First-principles data

* single bismuth atom on the (111) face of silver: r²SCAN+rVV10 (remark: this method missed its lab check on metal adatoms) atomic adsorption energy with respect to the isolated atom (negative means binding) -2.435 eV
* clean Ru(0001) surface, reaction Hf(NMe2)4 → C8H23HfN4* + H* (by C-H scission; Hf(NMe2)4 = tetrakis(dimethylamido)hafnium) at a full inhibitor layer of methanethiol (bound by MeSH → CH3S* + ½ H2; 6.3 per nm²), less one molecule per cell,, lateral cell area 1.57 nm², under 10 Pa of gas: transition-state theory on optB88-vdW//r²SCAN+rVV10 (remark: not checked against measurements; the inhibitors move aside, over an unknown barrier; with estimated vibrations) Arrhenius E_a of the reaction from the adsorbed state at 250 °C 0.63 eV, log10 of the forward rate constant from the adsorbed state (s⁻¹) at 250 °C 7.0, common logarithm of the rate coefficient for the reverse process (per second) at 250 °C 9.5, log10 of the reaction probability per impingement at T = 250 °C -10.5
* low-density non-crystalline InGaZnO₄ (mass density 5.53 g/cm³), O atom (neighbours Ga at 1.90 Å (which has 4 O), Zn at 1.95 Å (5 O), In at 2.07 Å (4 O); 2.65 Å from the defect) at an O vacancy holding one H (charge +1; as H on metal; the missing O was bonded to 4 In; nearest metals In at 2.2 Å, In at 2.3 Å, In at 2.5 Å, In at 2.5 Å and Ga at 3.5 Å): LAK ΔSCF on r²SCAN geometries (remark: not checked against measurements; a learned potential made the glass; without the cell's charged background, about 0.2 eV higher per unit of positive charge) E_B(O 1s) − ⟨E_B(O 1s, defect-free film)⟩ 0.44 eV
* SiH₃SiH⁺ → Si(SiH₃)⁺ + H (gas phase): ωB97M-V//ωB97X-D3(BJ) (remark: not checked against measurements) dissociation energy at 0 K 2.47 eV
* A-type La₂O₃, ruthenium interstitial, using elemental reference phases for the atomic chemical potentials: DFT-HSE06 (remark: a lower state may be missing; an unsure finite-size correction; a hybrid suits this metal reservoir poorly; not checked against measurements) formation energy at the VBM for charge state +5 -6.01 eV
* W substitution for Al at the (101)[010] symmetric tilt GB in CuAl₂ (θ phase), Al substitutional site, 3.5 Å off the boundary plane, 1 solute/0.92 nm²: DFT-r2SCAN (remark: not checked against measurements; a lower structure of the clean boundary exists) E_seg relative to a substitutional site in bulk CuAl₂ (negative if bound) 0.11 eV
* polar AbA BcB configuration of parallel bilayer MoS₂, out-of-plane pressure of 0.5 GPa, stacking labeled bottom to top, anions in uppercase: DFT (LDA) (remark: not checked against measurements) interlayer spacing d (between the facing atomic planes) 2.834 Å, out-of-plane potential difference (top minus bottom, in vacuum) -93.6 mV, interlayer C-mode frequency (rigid-layer approximation) 28.1 cm^-1, interlayer breathing mode of rigid layers 41.8 cm^-1, K-point splitting of the top two valence bands 104 meV, average electrostatic potential at the top-layer atoms relative to the bottom-layer atoms -90.2 mV
* threefold-coordinated Si with a dangling bond and three Si neighbours near the interface of SiO₂ with Si₀.₇₅Ge₀.₂₅(001) pseudomorphically strained to Si, 0.8 Å into the Si0.75Ge0.25 from interface 2, total charge 0, reaction: Si• + HCl → Si-Cl + H: r²SCAN+rVV10 + transition-state theory with a kT/h prefactor (remark: one path at one site in one model; the released atom ends up bonded, not free; not checked against measurements) log10(k_forward [s⁻¹]), ZPE included, at 125 °C 9.9, log10(k_forward [s⁻¹]), ZPE included, at 400 °C 11.4, base-10 logarithm of the reverse rate constant (s⁻¹) including zero-point energy at 125 °C -1.0, base-10 logarithm of the reverse rate constant (s⁻¹) including zero-point energy at 400 °C 4.9
* amorphous oxide with a metal composition of In:Ga:Zn = 2:1:2, In atom (bonded to 5 O at 2.09 to 2.24 Å), no defects, quench #3: DFT-r2SCAN (remark: such values missed their lab check, which had only other elements; a learned potential made the glass) ¹¹⁵In quadrupole coupling C_Q (eQV_zz/h) -165 MHz, η_Q 0.70
* amorphous SiO₂ with 4.1 OH per 100 Å² of surface, reaction [C2H3O2]* + Zr(NMe2)4 → NMe2* + [C2H3O2]Zr(NMe2)3 (Zr(NMe2)4 = tetrakis(dimethylamido)zirconium) at a full inhibitor layer of acetic acid (bound by AcOH + OH* → C2H3O2* + H2O; 3.4 per nm²), less one molecule per cell,, 1.45 nm² supercell: ωB97M-V//r²SCAN+rVV10 (remark: not checked against measurements; an unconfirmed saddle; one patch of a glass that a learned potential made; the slab has a lower form) ΔE_TS (vs. separated reactants) -0.95 eV, activation energy from the adsorbed state 0.13 eV
* O vacancy in the interfacial region of orthorhombic Hf₀.₅Zr₀.₅O₂(100) on amorphous SiO₂, 0.7 Å into the orthorhombic Hf0.5Zr0.5O2 from interface 1, total charge 0, reaction: the O vacancy + H2 → 2 H on its cations: DFT-r2SCAN (remark: one path at one site in one model; the H2 is bound to the site; a doubtful saddle; no saddle lies above both ends; more than one step, with one saddle converged; not checked against measurements) apparent reaction barrier measured from the isolated neutral site and gaseous H₂ 0.63 eV
* gaseous SnClI⁺, doublet, cation of: chloroiodotin: ωB97X-D3(BJ) net atomic charge of tin in the Hirshfeld scheme 0.74 e, net atomic charge of chlorine in the Hirshfeld scheme -0.05 e, net atomic charge of iodine in the Hirshfeld scheme 0.31 e, Hirshfeld spin density on Sn 0.00, Hirshfeld spin density on Cl 0.24, Hirshfeld spin density on I 0.76
* amorphous In-Ga-Zn oxide (In:Ga:Zn = 3:1:2), O atom (neighbours Ga at 1.86 Å (which has 4 O), Ga at 1.96 Å (4 O), In at 2.27 Å (5 O), In at 2.57 Å (6 O); 2.08 Å from the defect) at an O vacancy (charge 0; the missing O was bonded to 1 In, 2 Ga and 1 Zn; nearest metals In at 1.7 Å, Ga at 2.0 Å, Zn at 2.1 Å, Ga at 2.2 Å and In at 3.7 Å): r²SCAN with a full core hole (remark: such values missed their lab check; a learned potential made the glass; it may ionize in a larger cell) defect-induced shift of the same atom's O K-edge onset -0.18 eV, centre-of-gravity shift of the O K-edge absorption spectrum with respect to the same atom in the defect-free cell -0.37 eV
* the gas-phase ion-pair formation e⁻ + SeF4 → SeF3⁺ + F⁻ + e⁻: PBE0-D3(BJ)//ωB97X-D3(BJ) (remark: not checked against measurements) minimum energy thermochemically required for the reaction at 0 K 9.39 eV
* aqueous conversion of [Zn(NH2OH)2(H2O)4]²⁺ (octahedral, singlet, ligand bound by 1 O on N and 1 amine N, protonated at O on N and amine N) to [Zn(NH2OH)2(H2O)3]²⁺ (trigonal bipyramidal, singlet, ligand bound by 1 O on N and 1 amine N, protonated at O on N and amine N), balanced by liquid water; ligand, in any protonation state: hydroxylamine: r²SCAN-D4/SMD//B3LYP-D4 with no outer waters (remark: not checked against measurements; a structure keeps a stray imaginary mode) ΔG°(25 °C) 17.0 kJ mol⁻¹
* amorphous In-Zn mixed oxide with a molar In-to-Zn ratio of 1:2, O atom (bonded to 2 In and 2 Zn; 2.39 Å from the defect) at interstitial H (charge -1; as H on metal; nearest metals Zn at 1.7 Å, Zn at 1.7 Å, Zn at 1.8 Å, Zn at 2.8 Å and In at 3.2 Å): HSE06 on r²SCAN geometries (remark: such values missed their lab check; a learned potential made the glass; it may ionize in a larger cell; usually not the lowest form at this charge) ¹⁷O NMR quadrupolar coupling parameter C_Q 2.26 MHz
* 0.25 ML O(fcc)/Ir(111)-(2×2), surface Ir atom (bonded to 2 H and 9 Ir; 1.1 Å below the adsorbate-free surface's top heavy atom) beside reacted H2 (split into 2 × H (on Ir)), surface concentration Γ = 0.98 nm⁻²: r²SCAN+rVV10 (remark: other products may be lower) shortest Ir–H bond length 1.58 Å, max. Ir-H bond distance 1.78 Å, length of the shortest iridium–iridium bond 2.70 Å, max. Ir-Ir bond distance 2.79 Å
* gas-phase dissociation Ir(acac)(C4H6) → Ir(acac) + 1,3-C4H6, acac: acetylacetonato, ligand: butadiene: B2GP-PLYP-D3(BJ)//ωB97X-D3(BJ) (remark: not checked against measurements) bond strength (BDE, 0 K) 4.41 eV
* hydroxylated rutile SnO2(110), with 4.7 terminal OH and 4.7 bridging OH per nm², band of the O-H stretch of hydrogen-bonded OH bonded to two Sn (6 modes per cell), cell area 1.3 nm²: r²SCAN+rVV10 (remark: such values missed their lab check in r2SCAN+rVV10) intensity-weighted mean harmonic frequency 2949 cm^-1, ω_harm (D in place of H) 2154 cm^-1
* an α-In2Se3-type monolayer of Ga2S3, at -2% biaxial strain, relaxed from a polar start, fourfold metal below and sixfold above: PBEsol with spin-orbit coupling (remark: not checked against measurements) top of the valence band at 0.27 of the distance from Γ to M referred to the vacuum level above -6.628 eV, conduction band minimum at M relative to the top vacuum level -4.961 eV
* undercoordinated Si atom with two Si neighbours and one O neighbour near the interface of a La-doped HfO₂/SiO₂ stack on Si(001), 0.5 Å into the Si from interface 1, the upper (001) face of Si against SiO2, total charge 0, reaction: Si• + H2 → Si-H + H: r²SCAN + transition-state theory with a kT/h prefactor (remark: one path at one site in one model; the released atom ends up bonded, not free; may include a change elsewhere in the stack; the same calculation in HSE06 missed its lab check) log10(k_forward [s⁻¹]), ZPE included, at 125 °C 2.7, log10(k_forward [s⁻¹]), ZPE included, at 400 °C 7.1
* adsorbate-free m-HfO₂(1̄11), ligand transfer O* + CCl4 → O-CCl3* + Cl*, which hands Cl to a top Hf atom (originally bonded to 6 O), 1.31 nm² surface cell: rev-vdW-DF2//r²SCAN+rVV10 (remark: not checked against measurements; a lower path may exist; the ligand ends on another atom; the saddle may be that of another motion) activation barrier relative to the adsorbed state 1.44 eV, apparent activation barrier relative to the separated reactants 0.78 eV, barrier height for the reverse reaction 3.59 eV, overall activation barrier (maximum energy increase from any state to a subsequent one) 1.44 eV
* hydroxylated alpha-phase Al₂O₃ (0001) with 15.3 × 10¹⁴ bridging OH groups per cm², O atom (in C10H14IrO4; bonded to C and Ir; O-C 1.29 Å, O-Ir 2.05 Å) of the adsorbed product of the step O-H* + Ir(acac)3 → O-Ir(acac)2* + Hacac, surface concentration Γ = 0.73 nm⁻²: HSE06 ΔSCF on r²SCAN+rVV10 geometries (remark: its lab check passed, but had no case like this; the product may have lower forms) O 1s BE (vs. E_vac of the adsorbate-free surface, one-point calibration to experiment) 535.75 eV, binding energy offset of the oxygen 1s photoemission peak from the substrate's own peak 1.60 eV
* CH₃Cl on Al/Sc-terminated Al₃Sc(111): detailed balance with unit sticking on r²SCAN+rVV10//rev-vdW-DF2 (remark: the same calculation in rev-vdW-DF2 missed its lab check on binding energies) base-10 logarithm of the desorption rate constant in s⁻¹ at 200 °C 8.8, base-10 logarithm of the desorption rate constant in s⁻¹ at 300 °C 9.8, base-10 logarithm of the desorption rate constant in s⁻¹ at 400 °C 10.4
* gas-phase dissociation InH2Me → InHMe + H: ωB97M-V//ωB97X-D3(BJ) (remark: not checked against measurements) bond strength (BDE, 0 K) 3.06 eV
* the gas-phase dissociative electron attachment e⁻ + SnMe3(NHMe) → SnMe3 + NHMe⁻: B2GP-PLYP-D3(BJ)//ωB97X-D3(BJ) (remark: not checked against measurements) minimum energy thermochemically required for the reaction at 0 K 2.61 eV
* isolated O⁰–Cu⁰ atom pair, lowest state found, E(AB) − E(A) − E(B): scalar-relativistic LDA (remark: not checked against measurements) interaction energy at a separation of 0.4 Å 897.8 eV, interaction energy at a separation of 0.45 Å 622.0 eV, interaction energy at a separation of 0.5 Å 438.6 eV, interaction energy at a separation of 0.6 Å 230.8 eV, interaction energy at a separation of 0.7 Å 129.0 eV, interaction energy at a separation of 0.8 Å 74.49 eV
* dissociative electron ionisation of isolated Zr(SiH₃)Cl₃ to Zr(SiH₃)Cl₂⁺ + Cl + 2e⁻ (cation rearranged): ωB97M-V//ωB97X-D3(BJ) (remark: not checked against measurements) minimum energy thermochemically required for the reaction at 0 K 12.17 eV
* bare TiN(100) surface, reaction WF6 → WF6* (between the inhibitors) at a full inhibitor layer of aniline (bound by aniline → C6H6N* + ½ H2; 4.5 per nm²), less one molecule per cell,, 1.78 nm² supercell: r²SCAN+rVV10 (remark: not checked against measurements; the top may be a constrained point on the way into the layer) ΔE_TS (vs. separated reactants) -0.53 eV
* the aqueous equilibrium [Cr(H2O)6]³⁺ + NH2OH ⇌ [Cr(NH2OH)(H2O)5]³⁺ + H2O, ligand, in any protonation state: hydroxylamine: r²SCAN-D4/SMD//B3LYP-D4 with no outer waters (remark: the same calculation in ωB97M-V/SMD missed its lab check; the method's mean absolute error on like measurements is 8.8 log units) common logarithm of the equilibrium binding constant at 25 °C 8.5
* Si₃N₄ in P6₃/m, cleavage through a sheet of interstitial H in the (10-10) plane, β-Si3N4-type structure, 4.53 H per nm² or 1 per primitive cell of the plane, neutral cell, cut between atomic planes 1.24 Å apart, with Si outermost on both sides, with H on the relaxed surface after cleaving: DFT-r2SCAN (remark: may depend on the slab's thickness; may be a surface state) vacuum-referenced binding energy of the highest occupied state of the H-bearing face 3.92 eV
* NiO(ads) on Ni(111): rev-vdW-DF2 (remark: this method missed its lab check) adsorption energy (negative values indicate binding) -4.11 eV, formation energy (reference species: Ni(s), H₂O(g), H₂(g)) 1.27 eV